formula  space group  system  theory  mean of the two principal surface stresses (tension positive) [N/m]
Sc2AsSe  R-3m  (10-14) surface, ending in Sc2AsSe over Sc2AsSe  r2SCAN  1.8
Y4AlN3  P63/mmc  (10-10) surface, ending in Y2AlN2 over Y4N2  r2SCAN  -0.7
IrGe  Pnma  (011) surface, Ge-terminated, with Ir beneath  r2SCAN  0.4
Sr2AgAuO4  C2/m  (010) surface, terminated by half a layer of Sr, with O beneath  r2SCAN  -0.1
Ti3VN4  Cmmm  (110) surface, terminated by half a layer of Ti, with 2 N beneath  r2SCAN  0.3
L12-ordered Fe3Pt  -  (111) surface, Fe3Pt-terminated, with Fe3Pt beneath  r2SCAN  2.3
Ba2Zn2Bi2O  P63/mmc  (10-10) surface, terminated by half a layer of Ba, with Zn2Bi2O beneath  r²SCAN+rVV10  -0.3
ZnTi6N4  Cmcm  (130) surface, ending in half a plane of Zn over 3 Ti  r2SCAN  3.0
EuGe2-type CaSi2  P-3m1  (01-11) surface, ending in Si over Ca  r2SCAN  1.4
Y3Ni4B4C3  I4/mmm  (001) surface, YC-terminated, with B, 2 Ni, B, YC and B beneath  r2SCAN  3.9
W2N  P63/mmc  (10-10) surface, W2N-terminated, with W2N beneath  r2SCAN  3.5
Pr3TiSb5  P63/mcm  (10-10) surface, Pr-terminated, with Sb beneath  r²SCAN+rVV10  0.5
Sr3Al2Ge4  C2/m  (100) surface, terminated by half a layer of Sr, with SrGe beneath  r2SCAN  0.4
Sc2IrPt  P4/mmm  (102) surface, Sc2IrPt-terminated, with Sc2IrPt beneath  r2SCAN  2.6
K6ZnBi5  Pmmn  (011) surface, KBi-terminated, with K beneath  r²SCAN+rVV10  0.1
shandite (Ni3Pb2S2)  -  (0001) surface, terminated by half a layer of Pb, with S beneath  r2SCAN  1.1
LaNiC2  Amm2  (100) surface, terminated by half a layer of La, with NiC2 beneath  r2SCAN  1.3
6H-Ba3FeIr2O9  -  (0001) surface, terminated by half a layer of Fe, with 3 O beneath  r2SCAN  -0.8
Rb2PtI6  Fm-3m  (110) surface, ending in 2 I over Rb2PtI2  r²SCAN+rVV10  0.0
Al2WO6  P42/mnm  (101) surface, ending in O over Al, O, O and W  r2SCAN  -2.3
YMg2Co  P-1  (010) surface, Mg-terminated, with MgCo beneath  r2SCAN  1.0
stannite Cu2MnSnSe4  I-42m  (103) surface, ending in half a plane of Mn over Se  r2SCAN  1.2
monoclinic CuF2  P21/c  (110) surface, ending in half a plane of F over half a plane of Cu, half a plane of F and Cu  r2SCAN  -0.2
Y2NiIr4Si3  P-4m2  (112) surface, IrSi-terminated, with Y2NiIr2Si beneath  r2SCAN  2.9
Bi2FeSbO8  Cmmm  (110) surface, terminated by half a layer of Bi, with 2 O beneath  r2SCAN  1.8
Tm2MgGe2  P4/mbm  (110) surface, terminated by half a layer of Mg, with Tm beneath  r2SCAN  1.0
UTe4Br5  P-1  (010) surface, ending in Br over Br, Br and Br  r²SCAN+rVV10  0.2
AgHg2AlS4  I-42m  (100) surface, ending in 2 S over AgHg2Al  r2SCAN  -0.5
LaRh2Ge2  I4/mmm  (103) surface, Rh-terminated, with Ge beneath  r2SCAN  -0.5
Ta2Si  I4/mcm  (101) surface, ending in Ta over Si  r2SCAN  3.0
VSbO4  I41md  (100) surface, O-terminated, with VSbO2 beneath  r2SCAN  1.1
E-phase TiNiSi  -  (001) surface, Ti-terminated, with Si beneath  r2SCAN  2.6